Calculated properties

| compound | space group | case | theory | result |
|---|---|---|---|---|
| rhombohedral CdGaSbS | #160 | biaxial ε∥ = -0.8%, (11-20) plane | MS-PBEl | strain energy 1.286 meV atom⁻¹; mean biaxial stress (tension positive) -0.851 GPa |
| Ruddlesden-Popper Sr2TiO4 | I4/mmm | +3.6% shear strain between [110] and [001] | PBEsol | strain energy 3.819 meV atom⁻¹; shear component of the stress tensor 2.545 GPa |